| crystal | space group | experiment | method | ΔEf [eV per atom] |
|---|---|---|---|---|
| Li4SmTl5 | P4/m, No. 83 | - | r2SCAN | -0.3 |
| BaAgSi | Immm, No. 71 | - | r2SCAN | -0.4 |
| Sm2Mg5Ni2Cd | P4/m | - | r2SCAN | -0.2 |
| aluminium phosphate | P2_1, No. 4 | AlPO4 (phase not stated): formation enthalpy = -1733.8 kJ/mol, or -2.9949 eV/atom (single crystal, 298 K) | HSE06 | -2.8 |